Computed values

hydroxylated monoclinic HfO2(-111) at 2.3 terminal and 2.3 bridging OH per 100 Å², after adsorbing 3.1 HCl per 100 Å² (1.31 nm² surface cell) was studied in r2SCAN+rVV10 (remark: a rebuilt layer, which a real surface needn't reach), where its mean Bader charge before the modification (surface Hf bonded to 1 Cl of the added atoms) equals 2.71 e, its mean Bader charge after the modification (surface Hf bonded to 1 Cl of the added atoms) equals 2.71 e, its mean length of the intact back bonds to O before the modification (surface Hf bonded to 1 Cl of the added atoms) equals 2.115 Å and its mean length of the intact back bonds to O after the modification (surface Hf bonded to 1 Cl of the added atoms) equals 2.127 Å.